First-principles data

Compound	Symmetry	Case	Functional	Remark	Result
La$_{3}$FeO$_{6}$	Cmc2$_{1}$, No. 36	-	the RPA on the spins' coupling (on r2SCAN+U's orbitals)	too small to rank the orders	lead of parallel spins by the RPA 0.0 meV per magnetic atom
VOF$_{2}$	I4cm, No. 108	-	HSE	-	formation energy -3.0 eV/atom
Mo$_{6}$ZnSi	Pm$\bar{3}$, No. 200	(111) surface plane	r²SCAN	-	surface energy 3.1 J/m2
LaRhAl	Pnma, No. 62	-	r²SCAN	-	density 7.09 g/cm³; energy above competing phases -14 meV/atom; cohesive energy 5.19 eV/atom; states at Fermi level 0.54 per eV per atom
LiAsTeO6	P-31c	(0001) surface	r²SCAN	-	surface energy 0.3 J/m2
FePd$_{12}$Sn$_{3}$	P4/mmm, No. 123	-	r²SCAN	-	shear modulus 56 GPa; Young's modulus 151 GPa
half-Heusler TiCoSb	F$\bar{4}$3m, No. 216	-	HSE	-	theoretical least direct gap 2.39 eV; theoretical band gap with spin-orbit coupling 1.39 eV
CuFeO3	R-3	-	HSE	-	theoretical band gap 1.5 eV
BaZrN2	P4/nmm	(001) surface	r²SCAN	-	surface energy 0.6 J/m2
pyrochlore Tm$_{2}$Sn$_{2}$O$_{7}$	-	-	r²SCAN	-	density 8.36 g/cm³; energy above competing phases -32 meV/atom
NiCoS$_{4}$	P2$_{1}$/c, No. 14	-	the RPA on a reaction (on r2SCAN's orbitals, with some energies from r2SCAN)	from its rivals	mean voltage with Li down to 0.05 V by the RPA 2.03 V
Ca$_{4}$ZrN$_{4}$	P$\bar{1}$, No. 2	-	HSE	-	theoretical band gap 2.1 eV